DFT results

At the LAK on r2SCAN geometries level, sulfur-doped germanium (Fd-3m) with a substitutional dopant concentration of 6.8×10²⁰ cm⁻³ (1.56 at.%) (periodic arrangement of neutral dopant atoms, undoped bulk r2SCAN cell dimensions, without spin-orbit coupling, E_CBM evaluated at L) (remark: not checked against measurements; its carriers are neither clearly free nor bound) shows a dopant-induced shift of the lowest CBM sublevel of -0.755 eV, a spectral weight carried by the lowest level arising from the conduction-band-edge splitting of 12 %, a dopant-induced shift of the second-lowest CBM sublevel of -0.035 eV and a CB-edge spectral weight in the 2nd-lowest split level of 79 %.
At the HSE06 on r2SCAN+rVV10 geometries level, 2H-MoS2 (P63/mmc) substitutionally doped with iodine to 7.7×10²⁰ cm⁻³ (2.08% of the sulfur sites) (neutral dopants periodically arranged in the layered bulk, cell fixed to the undoped r2SCAN+rVV10 one, spin-orbit interaction omitted) (remark: not checked against measurements; its carriers are neither clearly free nor bound) shows a change in energy on doping of the lowest component of the split majority-spin conduction band edge of -0.485 eV, a spectral weight of the lowest level arising from conduction-band-edge splitting in the majority-spin channel of 19 %, a change in energy on doping of the second-lowest component of the split majority-spin conduction band edge of -0.031 eV, a second-lowest split CB-edge level spectral weight, majority spin of 66 %, a shift upon doping of the third-lowest split CB-edge level, spin-majority of 0.066 eV and a spectral weight of the third-lowest level into which the conduction band edge splits, majority spin of 7 %.
According to LAK on r2SCAN geometries, β-Ga2O3:As (C2/m) with [As] = 3.2×10²¹ cm⁻³ (8.33% of the Ga sites) (ordered neutral dopants, site CN = 6 (O neighbors), undoped-host lattice (r2SCAN), site sym. m, w/o SOC) (remark: not checked against measurements; the conduction band edge is ill-defined) has a dopant-induced shift of the lowest CBM sublevel of -2.011 eV, a spectral weight carried by the lowest level arising from the conduction-band-edge splitting of 35 %, a dopant-induced shift of the second-lowest CBM sublevel of 0.659 eV and a CB-edge spectral weight in the 2nd-lowest split level of 62 %.
According to TASK on r2SCAN geometries, Pb-substituted 4H-SiC (P63mc, dopant concentration 7.6×10²⁰ cm⁻³, 1.56% of C positions) (neutral impurity under periodic boundary conditions, hexagonal-layer site surrounded by 4 Si, site-symmetry group 3m, cell held at the undoped r2SCAN lattice, without spin-orbit coupling) (remark: not checked against measurements; another form is close in energy, and other methods may prefer it) has a dopant-induced shift of the lowest CBM sublevel of -0.255 eV, a spectral weight carried by the lowest level arising from the conduction-band-edge splitting of 26 %, a dopant-induced shift of the second-lowest CBM sublevel of 0.049 eV and a CB-edge spectral weight in the 2nd-lowest split level of 69 %.
According to TASK on r2SCAN+rVV10 geometries, 2H-MoSe2 (P63/mmc) substitutionally doped with fluorine to 3.2×10²⁰ cm⁻³ (1% of the selenium sites) (bulk layered host, neutral dopants in periodic supercell geometry, lattice held at undoped r2SCAN+rVV10 values, site sym. m, w/o SOC) (remark: not checked against measurements; another form is close in energy, and other methods may prefer it) has a change in energy on doping of the lowest component of the split majority-spin conduction band edge of -0.005 eV, a spectral weight of the lowest level arising from conduction-band-edge splitting in the majority-spin channel of 87 %, a change in energy on doping of the second-lowest component of the split majority-spin conduction band edge of 0.092 eV and a second-lowest split CB-edge level spectral weight, majority spin of 8 %.
At the TASK on r2SCAN geometries level, AlN (P63mc) with S on 1.39% of the N sites (6.7×10²⁰ cm⁻³) (periodic array of neutral dopants, at the undoped r2SCAN lattice, site symmetry m, no spin-orbit coupling) (remark: not checked against measurements) shows a change in energy on doping of the lowest component of the split majority-spin conduction band edge of -1.558 eV, a spectral weight of the lowest level arising from conduction-band-edge splitting in the majority-spin channel of 8 %, a change in energy on doping of the second-lowest component of the split majority-spin conduction band edge of 0.078 eV and a second-lowest split CB-edge level spectral weight, majority spin of 87 %.
At the LAK on r2SCAN+rVV10 geometries level, 2H-WS2 (P63/mmc) substitutionally doped with manganese to 7.7×10²⁰ cm⁻³ (4.17% of the tungsten sites) (bulk layered host, neutral dopants in periodic supercell geometry, lattice held at undoped r2SCAN+rVV10 values, site sym. mm2, w/o SOC) (remark: not checked against measurements; another form is close in energy, and other methods may prefer it) shows a change in energy on doping of the lowest component of the split majority-spin conduction band edge of 0.034 eV, a spectral weight of the lowest level arising from conduction-band-edge splitting in the majority-spin channel of 64 %, a change in energy on doping of the second-lowest component of the split majority-spin conduction band edge of 0.215 eV and a second-lowest split CB-edge level spectral weight, majority spin of 21 %.
At the LAK on r2SCAN geometries level, BP (F-43m) at 3.12% C occupancy of the B site (1.3×10²¹ C atoms per cm³) (periodically doped with neutral impurities, r2SCAN cell parameters from before doping, excluding SOC) (remark: not checked against measurements) shows a dopant-induced shift of the lowest CBM sublevel of -0.170 eV, a spectral weight carried by the lowest level arising from the conduction-band-edge splitting of 74 %, a dopant-induced shift of the second-lowest CBM sublevel of 0.025 eV and a CB-edge spectral weight in the 2nd-lowest split level of 19 %.
At the TASK on r2SCAN geometries level, 4H-SiC (space group P6₃mc) in which Pb replaces 2.78% of the Si atoms (1.3×10²¹ cm⁻³) (neutral impurity under periodic boundary conditions, hexagonal-layer site surrounded by 4 C, site-symmetry group 3m, cell held at the undoped r2SCAN lattice, without spin-orbit coupling) (remark: not checked against measurements; another form is close in energy, and other methods may prefer it) shows a dopant-induced shift of the lowest CBM sublevel of 0.022 eV, a spectral weight carried by the lowest level arising from the conduction-band-edge splitting of 87 %, a dopant-induced shift of the second-lowest CBM sublevel of 0.298 eV and a CB-edge spectral weight in the 2nd-lowest split level of 10 %.
According to LAK on r2SCAN geometries, zinc-doped germanium (Fd-3m) with a substitutional dopant concentration of 3.4×10²⁰ cm⁻³ (0.781 at.%) (periodic arrangement of neutral dopant atoms, undoped bulk r2SCAN cell dimensions, without spin-orbit coupling, E_CBM evaluated at L) (remark: not checked against measurements) has a dopant-induced shift of the lowest CBM sublevel of 0.031 eV, a spectral weight carried by the lowest level arising from the conduction-band-edge splitting of 86 %, a dopant-induced shift of the second-lowest CBM sublevel of 0.112 eV and a CB-edge spectral weight in the 2nd-lowest split level of 11 %.
At the DFT-r2SCAN level, 4H-SiC (P63mc) with Cd on 6.25% of the Si sites (3.0×10²¹ cm⁻³) (periodic array of neutral dopants, site beside 4 C (hexagonal), at the undoped r2SCAN lattice, site symmetry 3m, no spin-orbit coupling) (remark: not checked against measurements; another form is close in energy, and other methods may prefer it; the conduction band edge is ill-defined) shows a shift upon doping of the lowest component of the split minority-spin CBM of -0.011 eV, a spectral weight of the lowest component of the split conduction band minimum in the minority-spin channel of 21 %, a shift due to doping of the second-lowest minority-spin level arising from the splitting of the conduction band minimum (CBM) of 0.186 eV, a spectral weight of the second-lowest CBM-derived level (minority spin) of 24 %, an energy shift with doping of the third-lowest level split from the conduction band edge (minority spin) of 0.584 eV and a w3 of the split conduction band minimum (minority spin) of 32 %.
At the LAK on r2SCAN geometries level, Fd-3m Si with [Ti_Si] = 1.5×10²¹ cm⁻³ (3.12% of lattice sites) (periodically doped with neutral impurities, r2SCAN cell parameters from before doping, excluding SOC) (remark: not checked against measurements; the conduction band edge is ill-defined) shows a dopant-induced shift of the lowest CBM sublevel of -0.245 eV, a spectral weight carried by the lowest level arising from the conduction-band-edge splitting of 48 %, a dopant-induced shift of the second-lowest CBM sublevel of 0.298 eV, a CB-edge spectral weight in the 2nd-lowest split level of 23 %, a doping-induced shift of the third-lowest CBM sublevel of 0.672 eV and a share of spectral weight in the third-lowest sublevel of the split CBM of 17 %.
According to LAK on r2SCAN+rVV10 geometries, 2H-WS2 (space group P63/mmc) doped with 2.3×10²¹ cm⁻³ iodine occupying 6.25% of the sulfur sites (neutral dopants periodically arranged in the layered bulk, cell fixed to the undoped r2SCAN+rVV10 one, spin-orbit interaction omitted) (remark: not checked against measurements) has a dopant-induced shift of the lowest CBM sublevel of -0.495 eV, a spectral weight carried by the lowest level arising from the conduction-band-edge splitting of 28 %, a dopant-induced shift of the second-lowest CBM sublevel of -0.144 eV and a CB-edge spectral weight in the 2nd-lowest split level of 55 %.
At the r2SCAN on r2SCAN+rVV10 geometries level, 2H-MoS2 (P63/mmc) substitutionally doped with osmium to 7.7×10²⁰ cm⁻³ (4.17% of the molybdenum sites) (bulk layered host, neutral dopants in periodic supercell geometry, lattice held at undoped r2SCAN+rVV10 values, site sym. mm2, w/o SOC) (remark: not checked against measurements) shows a dopant-induced shift of the lowest CBM sublevel of -0.183 eV, a spectral weight carried by the lowest level arising from the conduction-band-edge splitting of 16 %, a dopant-induced shift of the second-lowest CBM sublevel of -0.140 eV, a CB-edge spectral weight in the 2nd-lowest split level of 10 %, a doping-induced shift of the third-lowest CBM sublevel of -0.006 eV and a share of spectral weight in the third-lowest sublevel of the split CBM of 57 %.
At the TASK on r2SCAN geometries level, bulk GaN (P63mc) in which chlorine occupies 6.25% of the nitrogen positions (impurity density 2.7×10²¹ cm⁻³) (periodically doped with neutral impurities, r2SCAN cell parameters from before doping, excluding SOC) (remark: not checked against measurements; the structure may be peculiar to so small a cell; the conduction band edge is ill-defined) shows a dopant-induced shift of the lowest CBM sublevel of -1.318 eV, a spectral weight carried by the lowest level arising from the conduction-band-edge splitting of 35 %, a dopant-induced shift of the second-lowest CBM sublevel of 0.503 eV and a CB-edge spectral weight in the 2nd-lowest split level of 60 %.
At the LAK on r2SCAN geometries level, Si (Fd-3m) with O on 1.56% of the Si sites (7.7×10²⁰ cm⁻³) (periodic array of neutral dopants, at the undoped r2SCAN lattice, site symmetry mm2, no spin-orbit coupling) (remark: not checked against measurements) shows a dopant-induced shift of the lowest CBM sublevel of 0.007 eV, a spectral weight carried by the lowest level arising from the conduction-band-edge splitting of 78 %, a dopant-induced shift of the second-lowest CBM sublevel of 0.142 eV and a CB-edge spectral weight in the 2nd-lowest split level of 16 %.